DFT results

[PBEsol, quasi-harmonic to first order] hexagonal PbNbS2 [P63/mmc]: α_c (300 K, PBEsol) = 10.3 ×10⁻⁶ K⁻¹
[PBEsol, quasi-harmonic to first order] tetragonal LaB2C2 [P4/mbm]: α_c (300 K, PBEsol) = 13.5 ×10⁻⁶ K⁻¹